First-principles data

Within DFT (r2SCAN), monoclinic caustic soda(010) in P21/m (8.4 Å thick film) is found to have a γ_surf of 0.52 J/m^2.
TaSiAs(100) in P4/nmm (5.3 Å thick film) was studied in DFT (PBE), where its γ_surf equals 1.97 J/m^2.
Within DFT-LDA, AlIn2P2Sb(010) in Imm2 (8.6 Å thick film) is found to have a γ_surf of 0.74 J/m^2.
Within DFT (PBEsol), AuPd2Mn3(010) in Cmmm (6.0 Å thick film) is found to have a γ_surf of 1.73 J/m^2.
Within DFT-LDA, Al3GaAsSb3(11-20) in R3m (6.5 Å thick film) (remark: doubtful: it includes the strain energy of another functional's geometry) is found to have a γ_surf of 0.75 J/m^2.
Within DFT (PBE), Cu3Mn2(100) in C2/m (7.3 Å thick film) (remark: doubtful: it includes the strain energy of another functional's geometry) is found to have a γ_surf of 2.10 J/m^2.
Cr2Ta(10-10) in P63/mmc (4.2 Å thick film) was studied in DFT (PBEsol) (remark: doubtful), where its γ_surf equals 3.61 J/m^2.
AlSc5N6(100) in C2/m (20.1 Å thick film) was studied in PET-OMAD-S (machine-learned potential), where its γ_surf equals 1.22 J/m^2.
Within DFT (PBE), the (001) surface of HfNF in P-1 (5.3 Å film) is found to have a γ_surf of 1.14 J/m^2.
Within WC, TiHfSe4(010) in Pc (19.4 Å thick film) (remark: doubtful: it includes the strain energy of another functional's geometry) is found to have a γ_surf of 0.99 J/m^2.
Within MACE-MPA-0 (machine-learned potential), disodium telluride(010) in Pnma (4.8 Å thick film) is found to have a γ_surf of 0.26 J/m^2.
Within DFT (PBE), a (10-10) slab of potassium hexafluorotitanate(IV) in P-3m1 (5.0 Å thick film) is found to have a γ_surf of 0.20 J/m^2.
Zr2CSn MAX phase(11-20) (5.0 Å thick film) was studied in DFT (PBEsol), where its γ_surf equals 2.11 J/m^2.
The (010) surface of InGaAl2Sb4 in Cm (11.0 Å film) was studied in PET-OMat-S (machine-learned potential), where its γ_surf equals 0.45 J/m^2.
Within DFT (PBE), the (010) surface of Zr2GaBi in Amm2 (3.9 Å film) (remark: doubtful: it includes the strain energy of another functional's geometry) is found to have a γ_surf of 1.28 J/m^2.
Al2CoRu(001) in P21 (4.7 Å thick film) was studied in DFT-LDA, where its γ_surf equals 2.21 J/m^2.